* VSe2 (#164): PBE+D3(BJ) (remark: not the ground state; doubtful) polarization-averaged intraband plasma energy 3.438 eV, ħω_p,c 2.091 eV, (ρλ)_c 38.42 10⁻¹⁶ Ω m²
* Al5NP4 (#44), -0.8% uniaxial strain along [010]: DFT-PBE lattice parameter a 3.728 Å, cell parameter along the b axis 18.71 Å, lattice parameter c 5.243 Å, mass per unit volume 2.477 g/cm³, average nearest-neighbor distance 2.196 Å, shortest N–X distance (X in the first shell) 1.930 Å
* ordered Cd0.25Zn0.75S (#6), -2.4% biaxial strain in the (100) plane: DFT-PBEsol lattice parameter a 6.455 Å, cell parameter along the b axis 3.759 Å, lattice parameter c 6.561 Å, mass per unit volume 4.556 g/cm³, average nearest-neighbor distance 2.321 Å, shortest Zn–X distance (X in the first shell) 2.275 Å
* InGaScAlS6 (#146): SevenNet-0 (machine-learned potential) volume per atom 20.0 Å3/atom
* AlBNAs (#156): revTPSS (remark: doubtful) mean density of states in a window of roughly ±0.2 eV centred on EF 0.126 states/eV per atom
* ScInO3 (#161), at 3 GPa: DFT-PBEsol relative volume variation -1.660 %
* CuAu-I ordered Ga0.5In0.5As: PBE0 theoretical smallest direct gap 1.350 eV; vs measured: Ga0.5In0.5As (alloy, F-43m): band gap = 0.81 eV
* ordered Hf0.5Zr0.5O2 (#11), +1.6% biaxial strain in the (001) plane, other dimensions held: PET-OMat-S+D3(BJ) (machine-learned potential) strain-induced change in total energy 6.637 meV/atom, average of the two in-plane principal stresses (tension taken as positive) 5.692 GPa
* W2MoSe9 (Cmmm): PET-MAD-S 1.6 (machine-learned potential) (remark: without LO-TO splitting) highest optical phonon frequency at Γ 267 cm⁻¹
* 4H-ZnS, +1.5% biaxial strain in the (0001) plane: HSE06@PBE theoretical band gap 3.21 eV; vs measured: unstrained ZnS (4H, P63mc): band gap = 3.85 eV
* Al4Se3S (P3m1): r2SCAN+D3(BJ) directionally averaged hole effective mass (harmonic mean) 0.548 m_0
* ordered Hg0.5Zn0.5S0.75Se0.25 (#156): BLYP theoretical band gap 0.00 eV